Q: What does r2SCAN + harmonic transition-state theory give for a regular Hf-O bond near the interface of HfO2/nitrided SiO2 on Si(001) (1.1 Å into the amorphous SiO2 from interface 2, the first interface of SiO2 with HfO2, total charge 0, reaction: Hf-O + HF → Hf-F + H-O) (remark: one path at one site in one model; may include a change elsewhere in the stack; no saddle lies above both ends; only H's modes are counted, with one too many at the saddle; no tunnelling; not checked against measurements)?
A: The H/D KIE for the forward step at 125 °C is 0.8 and the H/D KIE for the forward step at 400 °C is 0.9.

Task: estimate the r2SCAN+rVV10 + harmonic transition-state theory result for V_O near the a-Al2O3/1L-MoS2 interface (1.5 Å into the amorphous Al2O3 from interface 1, total charge +2, reaction: H in the O vacancy + H on a nearby anion → the vacancy + H2) (remark: one path at one site in one model; may include a change elsewhere in the stack; only H's modes are counted; no tunnelling; not checked against measurements).
Answer: H/D KIE for the forward step at 125 °C 3.2 and H/D KIE for the forward step at 400 °C 2.2

Q: What does r2SCAN + harmonic transition-state theory give for an O vacancy near the Si(001)/SiO2 boundary (model no. 3) (0.9 Å into the Si from interface 1, total charge +1, reaction: Si-H-Si → Si-Si + H on a nearby anion) (remark: one path at one site in one model; only H's modes are counted; no tunnelling; not checked against measurements)?
A: The H/D KIE for the forward step at 125 °C is 1.7, the H/D KIE for the forward step at 400 °C is 1.5, the deuterium kinetic isotope effect (k_H/k_D) for the backward reaction at 125 °C is 5.5 and the deuterium kinetic isotope effect (k_H/k_D) for the backward reaction at 400 °C is 2.8.

Q: What does r2SCAN + harmonic transition-state theory give for a Si₂Ge-back-bonded Ge dangling bond near the interface of SiO2 with strain-free Si0.5Ge0.5(001) (0.5 Å into the Si0.5Ge0.5 from interface 2, total charge 0, reaction: Ge-H → bare Ge + H on a nearby anion) (remark: one path at one site in one model; only H's modes are counted, with one too many at the saddle; no tunnelling; the same calculation in HSE06 missed its lab check)?
A: The H/D KIE for the forward step at 125 °C is 1.3 and the H/D KIE for the forward step at 400 °C is 1.2.

Q: What does r2SCAN + harmonic transition-state theory give for a regular N atom near the interface of Si4O5N2 on Si(001) (0.6 Å into the Si from interface 1, total charge +1, reaction: H in a bond of the channel → H on the interface's N) (remark: one path at one site in one model; only H's modes are counted; no tunnelling; not checked against measurements)?
A: The H/D KIE for the forward step at 125 °C is 2.0 and the H/D KIE for the forward step at 400 °C is 1.6.

Q: What does r2SCAN + harmonic transition-state theory give for a regular O atom near the interface of nitrided SiO2 on the polar faces of 4H-SiC (1.0 Å into the amorphous SiO2 from interface 1, the Si face, (0001), of 4H-SiC against nitrided SiO2, total charge +1, reaction: H in a bond of the channel → H on the interface's O) (remark: one path at one site in one model; only H's modes are counted; no tunnelling; not checked against measurements)?
A: The H/D KIE for the forward step at 125 °C is 2.7, the H/D KIE for the forward step at 400 °C is 1.9, the deuterium kinetic isotope effect (k_H/k_D) for the backward reaction at 125 °C is 4.2 and the deuterium kinetic isotope effect (k_H/k_D) for the backward reaction at 400 °C is 2.4.

Task: estimate the r2SCAN + harmonic transition-state theory result for a missing oxygen atom near the interface of o-Hf0.5Zr0.5O2(100) on a-SiO2 (0.6 Å into the amorphous SiO2 from interface 1, total charge +2, reaction: H in the O vacancy + H on a nearby anion → the vacancy + H2) (remark: one path at one site in one model; more than one step, with one saddle converged; only H's modes are counted, with one too many at the saddle; no tunnelling; not checked against measurements).
Answer: H/D KIE for the forward step at 125 °C 2.4 and H/D KIE for the forward step at 400 °C 1.4

Task: estimate the r2SCAN + harmonic transition-state theory result for an O vacancy near the (0001)-oriented 4H-SiC/Al2O3 interface (0.5 Å into the amorphous Al2O3 from interface 2, the C face, (000-1), of 4H-SiC against Al2O3, total charge +1, reaction: H in the O vacancy → the vacancy + H on a nearby anion) (remark: one path at one site in one model; the reactants have a lower arrangement; only H's modes are counted; no tunnelling; not checked against measurements).
Answer: H/D KIE for the forward step at 125 °C 3.0 and H/D KIE for the forward step at 400 °C 2.1

Q: What does r2SCAN + harmonic transition-state theory give for a V_O defect in the vicinity of the interface between HfO2/SiO2 and Si0.75Ge0.25(001) coherently strained to Si (0.7 Å into the amorphous SiO2 from interface 1, the upper (001) face of Si0.75Ge0.25 against SiO2, total charge 0, reaction: Si-Si + H2O → Si-OH + H-Si) (remark: one path at one site in one model; only H's modes are counted, with one too many at the saddle; no tunnelling; not checked against measurements)?
A: The H/D KIE for the forward step at 125 °C is 2.1, the H/D KIE for the forward step at 400 °C is 1.5, the deuterium kinetic isotope effect (k_H/k_D) for the backward reaction at 125 °C is 1.1 and the deuterium kinetic isotope effect (k_H/k_D) for the backward reaction at 400 °C is 1.0.